[HSE03] ZrTiSn2S8 (C2/m), -2.4% biaxial strain in the (001) plane: calculated band gap Eg = 0.80 eV